First-principles data

Q: What does r2SCAN with independent particles and HSE06's gap give for Dy2SiO5 in C2/c (gap: HSE06, wavelength: 589, thickness: 500)?
A: The polarization-dependent absorption edge shift is 0.51 eV, the α(589 nm) is 0.00 per μm, the theoretical maximum solar cell efficiency for a film 500 nm thick is 0.0 %, the ε∞ (IPA) is 3.17 and the Abbe value is 58.0.

Task: estimate the r2SCAN+U with independent particles and r2SCAN+U's gap result for alpha-Cu3V2O8 in P-1.
Answer: polarization-dependent absorption edge shift 0.41 eV, ε∞ (IPA) 5.49, α(589 nm) 2.62 per μm and theoretical maximum solar cell efficiency for a film 50 nm thick 11.2 %